1. Tl2WO4 in #164: DD-RSH-CAM with spin-orbit coupling theoretical Eg 4.71 eV
2. GaGeO3 in #162: HSE06 theoretical Eg 3.93 eV
3. alpha-Zn2V2O7: HSE06 theoretical Eg 3.95 eV
4. Li2PbGeO4 in #121: HSE06 theoretical Eg 3.95 eV
5. ZnMoO4 in #13: HSE06 theoretical Eg 3.53 eV; vs experimental value: band gap = 3.22 eV (wolframite)
6. Mg2GeSiN4 in I-4: HSE06 theoretical Eg 4.78 eV
7. Zr5AlSn2 in #140: r²SCAN theoretical Eg 0.00 eV
8. AgGaSnS4 in #82: r2SCANh theoretical Eg 2.58 eV